Calculated properties

At the r²SCAN level, a slab cut parallel to the (10$\bar{1}$0) plane of Y$_3$Rh$_2$Au$_3$ (film thickness ~12 Å, plane indexed on the ordered lattice) shows a work function of 3.36 eV.
At the r²SCAN level, the (001) face of Co$_8$Au [I4/mmm] (5.3-Å-thick slab) shows a work function of 4.51 eV.
At the HSE level, the (001) face of CoNi$_2$Se$_4$ [C2/m] (10.6-Å-thick slab) shows a work function of 5.26 eV.
At the r²SCAN+D3(BJ) level, the (11$\bar{2}$0) face of VB$_3$ [R$\bar{3}$m] (4.4-Å-thick slab) shows a work function of 4.84 eV.
At the r²SCAN level, a slab cut parallel to the (001) plane of Ni$_4$Au$_2$Si$_7$ (~8 Å thick) shows a work function of 5.05 eV.
At the HSE level, a slab cut parallel to the (100) plane of SrIrNiSb$_2$ (≈11-Å-thick layer with the outermost Ir substituted by Rh, indices in the ordered crystal's lattice basis) shows a work function of 4.03 eV.
According to r²SCAN, a (010) film of Ca3YZr2N6 (about 10 Å thick ({11-20} on the underlying hexagonal axes), with Cd for the outermost Ca) has a work function of 5.06 eV.
At the r²SCAN level, the (110) face of Mg$_3$Sc$_4$Rh [P4/mmm] (9.2-Å-thick slab) shows a work function of 3.55 eV.
According to DFT-LDA, the (100) face of Au$_3$Ag$_2$In$_2$ [C2/m] (9.2-Å-thick slab) has a work function of 4.70 eV.
According to r²SCAN, the (100) face of AuIn$_8$ [I4/mmm] (4.9-Å-thick slab) has a work function of 4.24 eV.
At the r²SCAN level, the (001) face of layered perovskite Sr$_2$RuO$_4$ [I4/mmm] (19.0-Å-thick slab) shows a work function of 2.54 eV.
At the DFT-LDA level, the (100) surface of V2Sn [I4/mmm] (4.8 Å film) shows a work function of 4.10 eV.
According to GGA-PBEsol, the (001) face of LuSn$_2$ [Cmcm] (8.5-Å-thick slab) has a work function of 4.00 eV.
According to GGA-PBEsol, the (110) face of Ti$_4$CO [I4$_1$md] (9.9-Å-thick slab) has a work function of 3.33 eV.
According to DFT-LDA, a sheet of Ni2Al2Se5 [P-3m1] (2 layers) (remark: not the ground state; doubtful) has a work function of 4.17 eV.
According to rev-vdW-DF2, the (10-10) surface of Sc3RhIn3Sn2 [P-62m] (6.3 Å film) has a work function of 4.12 eV.
According to SOGGA, the (001) surface of Zr2In [C2/m] (13.8 Å film) has a work function of 3.66 eV.
At the GGA-PBEsol level, the (100) surface of CrIr2Rh [I4/mmm] (7.5 Å film) shows a work function of 5.17 eV.
According to r²SCAN+rVV10, a free-standing 2D crystal of MoVSeTe$_3$ [C2/m] (3-layer stack) (remark: doubtful) has a work function of 5.36 eV.
At the r²SCAN+rVV10 level, the (10$\bar{1}$0) face of MnFeAs [P$\bar{6}$2m] (21.4-Å-thick slab) shows a work function of 4.30 eV.
At the GGA-PBEsol level, the (112̄0) facet of CsIrS₂ [P6₃/mmc, no. 194] (slab thickness = 5.6 Å) shows a work function of 3.04 eV.
According to HSE, a slab cut parallel to the (101) plane of Nb$_2$Co (thickness ~10 Å, Ni replacing the outermost Co atoms) has a work function of 4.03 eV.
According to r²SCAN+rVV10, the (111) face of Rb$_2$RuI$_6$ [Fm$\bar{3}$m] (19.1-Å-thick slab) has a work function of 5.48 eV.
According to HSE, the (100) face of YRu$_2$CP [Cmcm] (5.6-Å-thick slab) has a work function of 4.02 eV.